Calculated properties

1. gas-phase DEA reaction MoOBr2 + e⁻ → MoOBr⁻ + Br: B2GP-PLYP-D3(BJ)//ωB97X-D3(BJ) (remark: not checked against measurements; a ground state's spin is unsure) thermochemical threshold energy at 0 K 2.41 eV
2. bare Cu(100) substrate, ordered monolayer of the thiol C11H24OS (R-SH → RS* + ½ H2, R = 11-hydroxyundecyl), 5.26 molecules/nm², 2 per cell: r2SCAN+rVV10 on rev-vdW-DF2 geometries (remark: not checked against measurements) work function of the uncoated surface 4.66 eV
3. [Fe(NO3)3(H2O)2] in water, pentagonal bipyramidal, sextet, ligand bound by 5 O; ligand, in any protonation state: nitrate: ωB97M-V/SMD//B3LYP-D4 with no outer waters intrinsic atomic orbital charge on Fe 1.90 e, mean intrinsic atomic orbital charge per NO3 ligand -0.71 e, mean intrinsic atomic orbital charge per water ligand 0.12 e, intrinsic atomic orbital charge on the most positive H 0.454 e, spin population on Fe 4.31
4. W self-diffusion along the Σ19 (116)[1-10] symmetric tilt grain boundary in bcc W: DFT (PBEsol) (remark: the same calculation in r2SCAN missed its lab check) activation energy including any defect formation (along [1-10]) 1.63 eV, activation energy including any defect formation (along [33-1]) 2.41 eV
5. SiICH2CHCH2* → SiCH2CHCH2* + I* step on the Si-terminated RhSi(011) slab (MnP prototype, axes b < a < c): optB88-vdW//rev-vdW-DF2 (remark: the same calculation in rev-vdW-DF2 missed its lab check) activation barrier from the adsorbed reactant 0.30 eV
6. gas-phase dissociative ionization e⁻ + SbEtCl2 → SbEtCl + Cl⁺ + 2 e⁻: B2GP-PLYP-D3(BJ)//ωB97X-D3(BJ) (remark: not checked against measurements) thermochemical threshold energy at 0 K 16.32 eV
7. bare amorphous InGaZnO4, O atom (bonded to C and Si; O-C 1.41 Å, O-Si 1.69 Å) of intact adsorbed Si(OEt)4, coverage 0.86 per nm²: r2SCAN on r2SCAN+rVV10 geometries (remark: one small patch, and a learned potential made the glass; at best metastable, as a reacted form is lower) Bader charge of O (ground state) -1.38 e, Bader charge of O (with the core hole, counting its charge) -0.79 e, adsorbate's gain of Bader electrons with the core hole (which overstates the charge transfer) 0.12
8. gas-phase dissociative electron attachment e⁻ + CNMe → NMe + C⁻, parent molecule: methyl isocyanide: CCSD(T)//ωB97X-D3(BJ) (remark: not checked against measurements) thermochemical threshold energy at 0 K 7.46 eV
9. atomic oxygen on Ir(111), O areal density 1.7 nm⁻², minimum-energy site: RPBE on rescaled rev-vdW-DF2 geometries (remark: the same calculation in rev-vdW-DF2 missed its lab check on pure metals) adsorption energy (O taken from gaseous H2O minus H2, negative if exothermic) 0.81 eV
10. the reaction NiF2* → NiF* + F* on Ni-terminated δ-Ni2Si(100) (axes b < a < c): rev-vdW-DF2 (remark: this method puts whole depositions too far uphill; a pose with a barely broken bond is lower) reaction energy (each species adsorbed separately) -0.61 eV
11. non-crystalline GeS2, one Ar atom: PBE0-D3(BJ) on r2SCAN+rVV10 geometries (remark: not checked against measurements; a learned potential made the glass) solution energy at the lowest site (from the free gas, negative if bound, median over 5 cells) -0.18 eV
12. Mg-Nb codoped zincblende GaN with 8.33% and 4.17% of the cations replaced, respectively, no applied stress, one SQS realization with cell contents Ga42Mg4Nb2N48: DFT (PBEsol) (remark: not checked against measurements) energy relative to the wurtzite phase 50.5 meV per formula unit
13. hydroxylated α-Al2O3(0001) surface with 15.3 bridging OH groups per nm², surface O atom (bonded to H and Al, and to Mo of the adsorbate; donating 2 H bonds to O; 0.7 Å above the adsorbate-free surface's top heavy atom) beside intact adsorbed MoOCl4, coverage 0.73 × 10¹⁴ cm⁻²: r2SCAN+rVV10 (remark: a bond of the surface opens) bond length O-H 0.99 Å, bond length O-Al 2.12 Å, bond length O-Mo (to the adsorbate) 2.04 Å, shortest hydrogen-bond length from H to its acceptor (donated to O) 1.94 Å
14. Cd–Re pair (neutral atoms, isolated), head-on approach along the lowest potential curve found, at the stated c.m. energy: scalar-relativistic LDA (remark: not checked against measurements) distance of closest approach (at 300 eV) 0.973 Å, distance of closest approach (at 1000 eV) 0.736 Å, distance of closest approach (at 3000 eV) 0.542 Å
15. beta-Si3N4 (space group P63/m), Al on Si's site next to C on N's site, charge +1, spin 1/2, on the N site with 3 Si at a mean 1.73 Å, about C1 symmetry, nucleus: Si with 4 N at 1.70 to 1.90 Å, 2.72 Å from the atom with the most spin: HSE06 hybrid DFT net spin on the atom (in its Voronoi cell) 0.009 electrons, net s spin on the atom (in its PAW sphere) 0.002 electrons, net p spin on the atom (in its PAW sphere) 0.004 electrons, net d spin on the atom (in its PAW sphere) 0.001 electrons
16. layered hexagonal AlN alloyed with Zn and Si (25% and 25% of the cation sublattice, respectively), flat layers imposed, no applied stress, one SQS realization with cell contents Al24Zn12Si12N48: DFT (PBEsol) (remark: not checked against measurements) energy relative to the wurtzite phase 349.8 meV per formula unit
17. gaseous OsOCl3, name: trichlorooxoosmium: ωB97X-D3(BJ) zero-point energy 0.186 eV, lowest harmonic wavenumber 69 cm-1, highest harmonic wavenumber 1069 cm-1
18. silicon (Si) (space group Fd-3m, no. 227), (210) face, 18.2 Å slab, with a stepped cut in a cell of 6.66 × 10.18 Å at 103°, for the Si atom 0.85 Å below the outermost atom: r2SCAN meta-GGA Bader charge -0.12 e, shortest Si-Si distance 2.34 Å
19. the gas-phase dissociative ionization e⁻ + InH2(OEt) → InH2 + OEt⁺ (rearranged) + 2 e⁻: CCSD(T)//ωB97X-D3(BJ) (remark: not checked against measurements) thermochemical threshold energy at 0 K 9.75 eV
20. the gas-phase reaction SiCl4 → SiCl3 + Cl: a collision-limit estimate on CCSD(T)//PBE0-D3(BJ) with Lindemann falloff (remark: not checked against measurements) log10 of an upper bound on the rate constant in s⁻¹ (300 °C, in 100 Pa of N2) -24.4
21. aqueous reaction Si(NHSiH3)2F-NHSiH3 + HF2⁻ (Si–N scission, SiN_x cluster model), 1 M etchant, 3 more waters treated explicitly, associative channel: ωB97M-V/C-PCM//B3LYP-D4 (remark: this method missed its lab check; ωB97M-V's Si-N barriers are far below those from measured etch rates) Gibbs energy barrier at 25 °C (largest rise from the reactants or any minimum reached first) 44.3 kJ/mol, log10 of the Eyring rate per bond in s⁻¹ (25 °C, 1 mol/L of etchant) 5.0
22. gaseous NiCl2(cod), name: dichloro(1,5-cyclooctadiene)nickel: ωB97M-V//ωB97X-D3(BJ) (remark: not checked against measurements; the double hybrid and the other functionals disagree) anion vertical detachment energy 2.64 eV
23. alpha-quartz silica (space group P3_221, no. 154), Cu incorporated on the Si sublattice (Cu(Si)), charge -1, spin 1, about C2 symmetry, nucleus: Si with 4 O at 1.59 to 1.63 Å, 3.11 Å from the atom with the most spin, mean of 2 alike: PBEsol on HSE06 geometries net spin on the atom (in its Voronoi cell) 0.010 electrons
24. NiI* on Ni/Si-terminated NiSi(111): RPBE//rev-vdW-DF2 (remark: the same calculation in rev-vdW-DF2 missed its lab check) formation energy (against Ni(s), HI(g) and H2(g)) -1.95 eV
25. otherwise H-covered Si(110), reaction Si2H6(g) → SiH3* + SiH3* (dissociative adsorption; SiH3 goes to the Ge atom and SiH3 to the Si atom) at two bonded surface atoms (bare Si and bare Ge), 1.25 nm² cell: r2SCAN+rVV10 zero-point correction to the activation barrier (from the adsorbed state) -0.04 eV, zero-point correction to the transition-state energy (relative to the separated reactants) -0.01 eV, zero-point correction to the adsorption energy before reaction 0.03 eV, zero-point correction to the reaction energy (from the separated reactants to the product) 0.08 eV
26. gaseous AlOBr, name: bromooxoaluminium: ωB97M-V//ωB97X-D3(BJ) O 2p share of the orbital emptied by vertical ionization 87 %, Al 3p share of the orbital emptied by vertical ionization 9 %, root-mean-square radius of the orbital emptied by vertical ionization 1.1 Å
27. ruthenium aluminide (RuAl) (space group Pm-3m, no. 221), suspended (100)-oriented film, 0.75 nm in thickness,, 5 atomic layers, Al-terminated on both sides, ordered O adlayer of 5.6 atoms/nm² on the top surface, T = 300 K, transport along [010]: r2SCAN meta-GGA (remark: not checked against measurements) ballistic conductance per width 5.26 G₀/nm, ballistic conductance per cross-sectional area 0.547 ×10¹⁵ S/m², ratio to the bulk's ballistic conductance per area 0.432, ratio to the bulk's conductivity (at the same constant relaxation time) 0.344, ratio to the clean film's ballistic conductance (along the same crystal direction) 1.10
28. amorphous Al2O3 with one added Rh atom, net charge +2, Fermi energy at midgap, cell average over ground-state sites: HSE06 on r2SCAN geometries (remark: not checked against measurements; a learned potential made the glass) solution energy (against a free Rh atom) -1.71 eV
29. the gas-phase reaction Ti(NMe2)(OiPr)3 → Ti(NMe2)(OiPr)2 + OiPr: a collision-limit estimate on ωB97M(2)//PBE0-D3(BJ) (remark: not checked against measurements) log10 of an upper bound on the high-pressure rate constant in s⁻¹ (200 °C) -25.8, log10 of an upper bound on the high-pressure rate constant in s⁻¹ (300 °C) -17.7, log10 of an upper bound on the high-pressure rate constant in s⁻¹ (400 °C) -12.0
30. polar orthorhombic (Pca21) Hf0.5Zr0.5O2 with B on 6.25% of the cation sites and compensating vacancies on 1.56% of the O sites, stress-free, one quasi-random Hf15Zr15B2O63 cell, single domain, axis 1 the long one and 3 along the polarization as counted from fluorite: DFT (PBEsol) (remark: not checked against measurements) piezoelectric constant e33 -1.19 C/m², piezoelectric constant e31 -0.89 C/m², piezoelectric constant e32 -1.12 C/m², piezoelectric constant e15 -0.04 C/m², piezoelectric constant e24 0.65 C/m²
31. amorphous TaC with one added Ir atom, initial guess: largest voids, structure relaxed, mean across sites: r2SCAN meta-GGA (remark: not checked against measurements; a learned potential made the glass; the glass settled further at some sites) solution energy (against bulk Ir) -0.74 eV
32. LaCl3(10-10), reaction La(OiPr)* + Cl* + iPrOH(g) → La(OiPr)2* + HCl(g) at a top La atom (originally bonded to 8 Cl), 1.96 nm² surface cell: r2SCAN+rVV10 (remark: not checked against measurements) reaction energy of the ligand's uptake 0.45 eV